ScAl3O6 (R3, no. 146), neutral missing aluminum atom (V_Al) (site 3 of 3), relative to the pure elements, supercell of 40 atoms / DFT (LDA) (remark: doubtful: it includes the strain energy of another functional's geometry) / defect formation energy: 12.5 eV